LDA gives the CaPd2Si2 (100) surface (space group I4/mmm, no. 139) (d_slab = 4.2 Å) (remark: doubtful) a density of states within about 0.2 eV of the Fermi level of 0.658 states/eV per atom.
LDA predicts that Mo3Ti2 (space group C2/m, no. 12) has a density of states within about 0.2 eV of the Fermi level of 1.031 states/eV per atom.
r2SCAN gives the (010) surface of Hf2ZrTiN4 (space group C2/m) (4.7 Å film) a density of states within about 0.2 eV of the Fermi level of 0.455 states/eV per atom.
PBEsol predicts that the (111) surface of Mo (space group Im-3m) (4.5 Å film) (remark: doubtful) has a density of states within about 0.2 eV of the Fermi level of 0.648 states/eV per atom.